Simulation summary

HCOOH* → CHOH* + O* on Ru(0001) precovered with 9.8 CO/nm², A = 1.02 nm² / rev-vdW-DF2 (remark: not checked against measurements) / ΔEr (each adsorbed species calculated separately): 0.00 eV
clean (110) facet of Mo, reaction benzotriazole → C6H4N3* + H* (by N-H scission), supercell area of 1.12 nm² / optB88-vdW//r2SCAN+rVV10 (remark: not checked against measurements) / energy change from isolated reactants to adsorbed products, surface annealed: -4.15 eV